DFT results

crystal & space group & case & functional & length of lattice vector a [Å] & cell parameter along the c axis [Å] & ρ$_{calc}$ [g/cm3] & mean nearest-neighbour (NN) spacing [Å] & min. Sb–1NN distance [Å] & longest Sb bond length in the first coordination shell [Å] \\
\hline
AsGa$_2$In$_2$Sb$_3$ & P3m1 & (0001) plane strained biaxially by -1.5% & DFT (r2SCAN) & 4.331 & 14.67 & 5.641 & 2.650 & 2.648 & 2.826 \\